Computed values

amorphous SiO₂ at 4.1 OH·nm⁻² bearing the O-Co(C₅H₅)* species left when Cp2Co reacts with O-H* and gives off C5H6, reaction Co(C5H5)* + H2 → CoH(C5H5)* + H* (with that H on an atom that held the fragment), 1.45 nm² supercell | optB88-vdW//r2SCAN+rVV10 (remark: not checked against measurements; a spin crossing wasn't calculated; an unconfirmed saddle; one patch of a glass that a learned potential made; the precursor's own reaction is doubtful; the slab has a lower form) | activation energy Ea referenced to the adsorbed state: 1.06 eV | ΔETS (vs. separated reactants): 0.24 eV
dimerized Si(100)-(2×1) surface saturated with one H atom per dimer atom, reaction MoO2(acac)2 → MoC10H14O5* + O* (MoO2(acac)2 = bis(acetylacetonato)dioxomolybdenum), 2.36 nm² supercell | rev-vdW-DF2//r2SCAN+rVV10 (remark: r2SCAN+rVV10 missed its lab check on barriers) | activation energy Ea referenced to the adsorbed state: 0.56 eV | ΔETS (vs. separated reactants): -0.19 eV
pristine (100) surface of TiN, reaction [C5H7O2]* + RuCpEt(CO)2 → [C5H7O2]Ru(C5H5)Et(CO)* + CO (RuCpEt(CO)2 = dicarbonyl(cyclopentadienyl)(ethyl)ruthenium) at a full inhibitor layer of acetylacetone (enol) (bound by Hacac → C5H7O2* + ½ H2; 3.4 per nm²), less one molecule per cell,, 1.78 nm² supercell | rev-vdW-DF2//r2SCAN+rVV10 (remark: not checked against measurements; from a constrained structure, not a true saddle; its electronic state is in doubt; other bonds change too) | activation energy Ea referenced to the adsorbed state: 3.31 eV
hydroxylated monoclinic ZrO2(-111), with 4.5 bridging OH per nm², carrying the product of Ru(dmbd)(CO)3 → Ru(dmbd)(CO)2* + CO, reaction Ru(dmbd)(CO)2* + H2 → Ru(dmbd)(CO)2(H2) (which leaves the surface), 1.33 nm² supercell | HSE06-D3(BJ)//r2SCAN+rVV10 (remark: not checked against measurements) | activation energy Ea referenced to the adsorbed state: 0.82 eV | ΔETS (vs. separated reactants): 0.60 eV | ΔEr for forming the adsorbed products from the non-interacting reactants: 0.08 eV | energy of the separated products relative to the separated reactants: 0.85 eV | gaseous product desorption energy: 0.77 eV
clean (111) surface of copper, reaction C2F3O2* + H2 → CF3COOH + H* at a full inhibitor layer of CF3COOH (bound by CF3COOH → C2O2F3* + ½ H2; 6.1 per nm²), 1.48 nm² supercell | RPBE//r2SCAN+rVV10 (remark: r2SCAN+rVV10 missed its lab check on layers' densities and losses) | activation energy Ea referenced to the adsorbed state: 0.46 eV | ΔETS (vs. separated reactants): 1.04 eV | ΔEr for forming the adsorbed products from the non-interacting reactants: 0.12 eV | energy of the separated products relative to the separated reactants: -1.32 eV | gaseous product desorption energy: -1.44 eV
amorphous Al₂O₃ surface with an OH density of 7.2 nm⁻², reaction O-H* + MoO2(acac)2 → O-MoO2(acac)* + Hacac (MoO2(acac)2 = bis(acetylacetonato)dioxomolybdenum) at a full inhibitor layer of bis(dimethylamino)dimethylsilane (bound by SiMe2(NMe2)2 + H* → SiC4H12N* + C2H7N; 1.8 per nm²), 1.11 nm² supercell | HSE06-D3(BJ)//r2SCAN+rVV10 (remark: not checked against measurements; a higher saddle may lie on the way; an unconfirmed saddle; crowded by its periodic images; one patch of a glass that a learned potential made; the slab has a lower form) | activation energy Ea referenced to the adsorbed state: 0.87 eV
clean (110) surface of tungsten, reaction [C6H5FN]* + MoCl5 → Cl* + [C6H5FN]MoCl4* at a full inhibitor layer of FC6H4NH2 (bound by FC6H4NH2 → C6H5NF* + ½ H2; 2.7 per nm²), 1.48 nm² supercell | r2SCAN+rVV10 (remark: not checked against measurements; from a constrained structure, not a true saddle; the adsorbed precursor is ionized, so this holds only at about one per cell) | activation energy Ea referenced to the adsorbed state: 0.81 eV
uncovered cubic TaN(100) in a distorted form, reaction HfCp(NMe2)3 → Hf(C5H5)(NMe2)2* + NMe2* (HfCp(NMe2)3 = (cyclopentadienyl)tris(dimethylamido)hafnium), 1.54 nm² supercell | optB88-vdW//r2SCAN+rVV10 (remark: r2SCAN+rVV10 missed its lab check on barriers; a structure isn't fully relaxed; includes a rearrangement of the surface; its electronic state is in doubt; the ideal slab's distortion is peculiar to this cell) | activation energy Ea referenced to the adsorbed state: 0.53 eV
monoclinic HfO₂(001) (aminated, bridging NH₂: 3.8 nm⁻², bridging OH: 3.8 nm⁻²), reaction O-H* + MoF6 → O-MoF5* + HF, 1.06 nm² supercell | r2SCAN+rVV10 (remark: this method missed its lab check on barriers; a lower path may exist; includes a surface proton's move; the slab has a lower form) | activation energy Ea referenced to the adsorbed state: 0.87 eV
a-Si₃N₄ surface bearing 4.3 NH₂ groups and 4.3 NH groups per nm², reaction N-H* + Si(NCO)4 → N-Si(NCO)3* + HNCO, 1.16 nm² supercell | ωB97M-V//r2SCAN+rVV10 (remark: r2SCAN+rVV10 missed its lab check on barriers; its edge-sharing tetrahedra may be unusually reactive; one patch of a glass that a learned potential made; the slab has a lower form) | activation energy Ea referenced to the adsorbed state: 0.43 eV | ΔETS (vs. separated reactants): -0.64 eV
clean (0001) surface of ruthenium, reaction Ir(MeCp)(chd) → Ir(MeCp)* + chd* (Ir(MeCp)(chd) = (1,3-cyclohexadiene)(methylcyclopentadienyl)iridium), 1.01 nm² supercell | rev-vdW-DF2//r2SCAN+rVV10 (remark: r2SCAN+rVV10 missed its lab check on barriers; crowded by its periodic images; the adsorbed molecule has a nearly broken bond; the saddle covers only part of the step) | activation energy Ea referenced to the adsorbed state: 1.37 eV
clean (110) surface of molybdenum, reaction C2H5O* → C2H4O + H* at a full inhibitor layer of ethanol (bound by EtOH → C2H5O* + ½ H2; 5.9 per nm²), 1.54 nm² supercell | RPBE//r2SCAN+rVV10 (remark: r2SCAN+rVV10 missed its lab check on layers' densities and losses; the initial surface has a lower form) | energy barrier: 0.66 eV | ΔEr (products adsorbed on the surface): -0.02 eV | E_rxn, separated final state: -0.13 eV